{"compound": "CuGa5Se8", "space_group": "P-42m", "method": "r2SCAN+rVV10", "magnetic moment [Bohr magnetons per atom]": 0.00}
{"compound": "MgAl₂GeN₄", "space_group": "#31", "method": "r2SCAN+rVV10", "magnetic moment [Bohr magnetons per atom]": 0.00}
{"compound": "HgBe₂Te₃", "space_group": "#9", "method": "r2SCAN+rVV10", "magnetic moment [Bohr magnetons per atom]": 0.00}
{"compound": "alpha-MgAgSb", "method": "r2SCAN+rVV10", "magnetic moment [Bohr magnetons per atom]": 0.00}
{"compound": "SnBrCl", "space_group": "#62", "method": "r2SCAN+rVV10", "magnetic moment [Bohr magnetons per atom]": 0.00}
{"compound": "SrMnZr₇O₁₆", "space_group": "#1", "method": "r2SCAN0", "remark": "the magnetic order is undecided", "magnetic moment [Bohr magnetons per atom]": 0.20}
{"compound": "BaSr2GaO4F", "space_group": "I4/mcm", "method": "DFT-r2SCAN", "magnetic moment [Bohr magnetons per atom]": 0.00}
{"compound": "Cu₂SiTe₂Se", "space_group": "#36", "method": "DFT-r2SCAN", "magnetic moment [Bohr magnetons per atom]": 0.00}
{"compound": "Zr3Ti2Ge3", "space_group": "P63/mcm", "method": "DFT-r2SCAN", "magnetic moment [Bohr magnetons per atom]": 0.00}
{"compound": "Ca₁₂RuV₇O₃₂", "space_group": "#1", "method": "DFT-r2SCAN", "remark": "the magnetic order is undecided", "magnetic moment [Bohr magnetons per atom]": 0.02}
{"compound": "FeTaSe3", "space_group": "P21/m", "method": "r2SCAN+rVV10", "magnetic moment [Bohr magnetons per atom]": 0.00}
{"compound": "P-Ti₃AlC", "method": "r2SCAN+rVV10", "magnetic moment [Bohr magnetons per atom]": 0.00}
{"compound": "Hf2SiC", "space_group": "P63/mmc", "method": "DFT-r2SCAN", "magnetic moment [Bohr magnetons per atom]": 0.00}
{"compound": "K2WO4", "space_group": "C2/m", "method": "DFT-r2SCAN", "magnetic moment [Bohr magnetons per atom]": 0.00}
{"compound": "MnFe₅Ge₃", "space_group": "#162", "method": "DFT-r2SCAN", "remark": "the magnetic order is undecided", "magnetic moment [Bohr magnetons per atom]": 1.25}
{"compound": "NaLi₂Bi", "space_group": "#225", "method": "r2SCAN+rVV10", "magnetic moment [Bohr magnetons per atom]": 0.00}